Computed values

## PtY6Te2 (P-62m)
r2SCAN+rVV10 results
total magnetic moment per atom: 0.23 μB per atom